Task: estimate the DFT-PBEsol result for Cd4SeO3 in P-43m.
Answer: bulk modulus K 87 GPa

Task: estimate the hybrid DFT (HSE06) result for Cr6AlGaN2 in Fm-3m.
Answer: bulk modulus K 262 GPa

Q: What does DFT-PBEsol give for silver lanthanum molybdate in I-4?
A: The bulk modulus K is 81 GPa.

Q: What does hybrid DFT (HSE06) give for Sr2Sc in R-3m?
A: The bulk modulus K is 17 GPa.